Calculated properties

## HfZr3Fe4Ge2Si2 [Pmm2]
r2SCAN results
mean energy of a set of vacancies: 2.39 eV

## CaTh4Ge5 [I4/m]
r2SCAN results
mean energy of a set of vacancies: 1.44 eV